DFT results

With RPBE//rev-vdW-DF2, we obtain for the reaction Rh(C2H4)2(acac)* → Rh(CH3C(O)CHC(CH2)O)(C2H4)2* + H* on Rh(111) precovered with 15.9 Si per nm² (1.57 nm² cell, acac: acetylacetonate) (remark: it binds differently on the clean surface; the clean surface's cell may differ in width) a transition-state destabilization relative to the clean surface, both energies referenced to the gas (positive = less stable) of 1.52 eV.
With r2SCAN+rVV10//rev-vdW-DF2, we obtain for HCOOH(ads) → COOH(ads) + H(ads) on Me-amd-precovered (3.1 nm⁻²) Ru(0001) (1.59 nm² cell, Me-amd: N,N'-dimethylacetamidinate) (remark: the same calculation in rev-vdW-DF2 missed its lab check on clean surfaces' barriers; it binds differently on the clean surface; the clean surface's cell may differ in width) a transition-state destabilization relative to the clean surface, both energies referenced to the gas (positive = less stable) of 0.52 eV.